Simulation summary

gaseous Ru(CO)2(CNMe), name: dicarbonyl(methyl isocyanide)ruthenium by ωB97M-V//ωB97X-D3(BJ) → Ru 4d share of the orbital emptied by vertical ionization 80 %, Ru 5s share of the orbital emptied by vertical ionization 16 %, root-mean-square radius of the orbital emptied by vertical ionization 1.3 Å
gaseous Ru(C4H6), name: (butadiene)ruthenium by ωB97M-V//ωB97X-D3(BJ) → Ru 4d share of the orbital emptied by vertical ionization 93 %, root-mean-square radius of the orbital emptied by vertical ionization 1.2 Å
gaseous Ru(CO)(NH3), name: ammine(carbonyl)ruthenium by ωB97M-V//ωB97X-D3(BJ) → Ru 4d share of the orbital emptied by vertical ionization 100 %, root-mean-square radius of the orbital emptied by vertical ionization 1.1 Å
gaseous RuCl(CO), name: carbonylchlororuthenium by ωB97M-V//ωB97X-D3(BJ) (remark: a ground state's spin is unsure) → Ru 4d share of the orbital emptied by vertical ionization 45 %, Cl 3p share of the orbital emptied by vertical ionization 43 %, O 2p share of the orbital emptied by vertical ionization 5 %, C 2p share of the orbital emptied by vertical ionization 5 %, root-mean-square radius of the orbital emptied by vertical ionization 1.9 Å
gaseous Ru(OAc), name: (acetato)ruthenium by ωB97M-V//ωB97X-D3(BJ) → Ru 4d share of the orbital emptied by vertical ionization 96 %, root-mean-square radius of the orbital emptied by vertical ionization 1.1 Å
gaseous Ru(PMe3), name: (trimethylphosphine)ruthenium by ωB97M-V//ωB97X-D3(BJ) → Ru 4d share of the orbital emptied by vertical ionization 48 %, Ru 5s share of the orbital emptied by vertical ionization 44 %, P 3p share of the orbital emptied by vertical ionization 5 %, root-mean-square radius of the orbital emptied by vertical ionization 1.7 Å
gaseous RuH2F, name: fluorodihydridoruthenium by ωB97M-V//ωB97X-D3(BJ) (remark: a species has a lower, rearranged form) → Ru 4d share of the orbital emptied by vertical ionization 89 %, F 2p share of the orbital emptied by vertical ionization 9 %, root-mean-square radius of the orbital emptied by vertical ionization 1.1 Å
gaseous Ru(allyl)I, name: (allyl)iodoruthenium by ωB97M-V//ωB97X-D3(BJ) → Ru 4d share of the orbital emptied by vertical ionization 51 %, I 5p share of the orbital emptied by vertical ionization 42 %, root-mean-square radius of the orbital emptied by vertical ionization 1.9 Å
gaseous RuMe(CO), name: carbonyl(methyl)ruthenium by ωB97M-V//ωB97X-D3(BJ) → Ru 4d share of the orbital emptied by vertical ionization 96 %, root-mean-square radius of the orbital emptied by vertical ionization 1.1 Å
gaseous RuMeF2, name: difluoro(methyl)ruthenium by ωB97M-V//ωB97X-D3(BJ) → Ru 4d share of the orbital emptied by vertical ionization 94 %, root-mean-square radius of the orbital emptied by vertical ionization 1.1 Å